crystal; system; functional; remark; lowest segregation energy E_seg,min with respect to the most stable solute site in bulk Cu (negative if bound) [eV]
S at the Σ9 (111)/(-1-15)[1-10] asymmetric tilt grain boundary in fcc Cu; 1.0 solute atoms per nm²; r²SCAN; "this method missed its lab check; a lower structure may exist"; -0.65